Simulation summary

* oxidative addition reaction IrCl(CO)2 + SiH2Cl2 → IrH(SiHCl2)Cl(CO)2 in the gas phase: ωB97X-D3(BJ) Hirshfeld charge on the Ir in the first reactant 0.11 e, Si-H distance (reacting bond in the second reactant) 1.47 Å, Si-H Mayer bond order (reacting bond in the second reactant) 0.94, Hirshfeld charge on the Si in the second reactant 0.35 e
* aqueous conversion of [Sn(HPO4)(H2O)3] (seesaw, singlet, ligand bound by 1 phosphoryl O, protonated at phosphoryl O) to [Sn(H2PO4)(OH)(H2O)2] (seesaw, singlet, ligand bound by 1 phosphoryl O, protonated at phosphoryl O ×2), balanced by liquid water; ligand, in any protonation state: phosphate: ωB97M-V/SMD//B3LYP-D4 with 12 explicit outer waters and a learned potential's vibrations (remark: not checked against measurements; unsure by about 10 kJ/mol) standard Gibbs energy change at 25 °C 14.0 kJ/mol
* the reaction CHCHO* → HCO* + CH* on Pt(111): harmonic transition-state theory on rev-vdW-DF2 (remark: this method missed its lab check on barriers) log10 of the forward rate constant in s⁻¹ (200 °C) 4.9, log10 of the forward rate constant in s⁻¹ (300 °C) 6.3, log10 of the forward rate constant in s⁻¹ (400 °C) 7.3, log10 of the backward rate constant in s⁻¹ (300 °C, per site at unit coverages) -0.2
* a-HfO2 with a surface OH coverage of 6.7 per nm², inhibitor layer of pyrrole (bound by pyrrole + OH* → C4H4N* + H2O), simulation cell cross-section 1.19 nm²: rev-vdW-DF2//r2SCAN+rVV10 (remark: r2SCAN+rVV10 missed its lab check on layers' densities and losses; one patch of a glass that a learned potential made; the full layer is unfavourable at 200 °C and 100 Pa) saturation coverage (until sites run out or further molecules gain over 0.5 eV less than the first) 3.3 molecules per nm²
* gaseous SnMe3(dmae), name: (2-dimethylaminoethoxo)trimethyltin: ωB97X-D3(BJ) Hirshfeld charge on the Sn atom 0.57 e, Hirshfeld charge on each methyl ligand -0.12 e, Hirshfeld charge on the 2-dimethylaminoethoxo ligand -0.20 e
* isolated neutral P–Hg atom pair, lowest state identified, atoms colliding head-on, vs. initial relative kinetic energy: scalar-relativistic r2SCAN (remark: not checked against measurements) distance of closest approach (at 1 eV) 2.048 Å, distance of closest approach (at 3 eV) 1.843 Å, distance of closest approach (at 10 eV) 1.595 Å, distance of closest approach (at 30 eV) 1.346 Å, distance of closest approach (at 100 eV) 1.070 Å, distance of closest approach (at 300 eV) 0.836 Å
* zinc-blende Si0.5Ge0.5 [#216], Si_i, ordered alloy, total magnetic moment 0 μB for q = +2 and 1 μB for q = +1: HSE06 + one-dimensional multiphonon theory (remark: it has rearranged away from the named sites; one charge is never the lowest (negative U); one vibration describes it poorly; such values missed their lab check badly, and real capture can be far faster) direct multiphonon capture cross-section at 300 K (hole capture at charge +1) 1e-16 cm², direct multiphonon capture cross-section at 150 K (hole capture at charge +1) 5.6e-17 cm², direct multiphonon capture cross-section at 450 K (hole capture at charge +1) 1.1e-16 cm², direct multiphonon capture coefficient at 300 K (hole capture at charge +1) 1.7e-09 cm³/s, activation energy of the capture cross-section near 300 K (hole capture at charge +1) 0.01 eV
* bare (001) face of tetragonal-phase SrTiO3, terminated by a TiO2 plane, etch step HBr(g) → Br (on 1 Ti) + H (on 1 O) (HBr splitting its H-Br bond, starting over Ti and O), 1.21 nm^2 surface supercell: r2SCAN+rVV10 (remark: not checked against measurements) reaction energy (from the separated reactants to the product) -1.93 eV
* the aqueous oxidation of the Si-H bond of Si(SiH3)F2-H (a cluster model of silicon) by H2O2, 3 further explicit waters, etchant at 1 mol/L, multistep oxidation: ωB97M-V/C-PCM//B3LYP-D4 (remark: this method missed its lab check; probably too high, as this functional overestimates saddles with a long O-O bond) Gibbs energy barrier at 25 °C (largest rise from the reactants or any minimum reached first) 104.0 kJ/mol, log10 of the Eyring rate per bond in s⁻¹ (25 °C, 1 mol/L of etchant) -5.4
* reaction AlH2(acac)* → AlH(acac)* + H* on Al/Ni-terminated NiAl(110), acac: acetylacetonate: optB88-vdW//rev-vdW-DF2 (remark: the same calculation in rev-vdW-DF2 missed its lab check) activation barrier from the adsorbed reactant 0.04 eV, energy of the transition state relative to the gas-phase reactant -1.80 eV
* Pt8In2As [P4/mmm], r2SCAN structure: r2SCAN with spin–orbit coupling + Boltzmann transport with a constant mean free path (remark: the same calculation in r2SCAN missed its lab check) apparent carrier density from the size of the mean Hall coefficient at 295 K 0.614 ×10²² cm⁻³, Hall mobility at 295 K per nm of mean free path 3.82 cm²/(V s)
* P42/nmc-phase HfO2 with 12.5% Ta cation substitution compensated by vacancies on 3.12% of the cation sites, fully relaxed Hf27Ta4O64 supercell, one special quasi-random structure: r2SCAN+rVV10 (remark: the tetragonal cell is distorted, and is tetragonal only on average) effective coordination number of Ta 5.9, mean bond length of Ta 2.002 Å, effective coordination number of Hf 6.6, mean bond length of Hf 2.128 Å, effective coordination number of O 3.2, mean bond length of O 2.110 Å